Computed values

We ran r2SCAN on an O vacancy with added H and F near the interface of amorphous Al2O3 on β-Ga2O3(-201) (1.1 Å from interface 1 on the amorphous Al2O3 side) (remark: one site in one model; shallow levels aren't counted; its depth differs with its charge) and found that its stable charge across the gap of β-Ga2O3 is 2 e.